Calculated properties

At the rev-vdW-DF2 level, monoclinic AlAsSe (P21/m) shows a CBM effective mass of 0.28 m₀.